First-principles data

When a silicon-for-sulfur substitution (SiS) in SnZnCu2S4 (I-4, No. 82) (1 of 16 replaced) is calculated with r2SCAN+rVV10 (remark: doubtful: it includes the strain energy of another functional's geometry), the substitution energy E_sub is 2.87 eV.